Computed values

With hybrid DFT (HSE06), we obtain for a neutral V_{H} center (9-fold site) in BaH4Ti (space group No. 166) (42-atom supercell) (remark: doubtful: the cells may differ in a second way, such as a distortion that only some of them made, so their differences needn't come from the stated change) a mean density of states in a window of roughly ±0.4 eV centred on EF of 0.220 states/eV per atom.

Calculations on a Ge_{Ga} center in Al3Cu4GaY2 (space group No. 115) (1 in every 4 substituted) with DFT (LDA) yield a mean density of states in a window of roughly ±0.4 eV centred on EF of 0.476 states/eV per atom.